Ca5NbN5 in Pbcm, orthorhombic by r2SCAN → energy offset between the first and second valence bands 0.00 eV